DFT results

[DFT (r2SCAN)] orthorhombic Si2 Ti1 (Cmcm, #63), Ge substitutional on Ti (GeTi): Ge Bader charge = 0.04 e, magnetic moment on the Ge atom = 0 Bohr magnetons, Ω_rel = 10.2 Å^3, d_min(Ge-Si) = 2.54 Å